Computed values

| formula | system | theory | length of the new H-In bond in the product [Å] |
|---|---|---|---|
| otherwise adsorbate-free InAs(110) surface | reaction Ga(C2H5)2* → GaC2H5* + H* + C2H4(g) (β-hydride elimination; the group's β H atom goes to a surface In atom that is bonded to its site) at two bonded surface atoms (In-H and As-Ga(C2H5)2), periodic surface cell, 1.57 nm² | r²SCAN+rVV10 | 1.73 |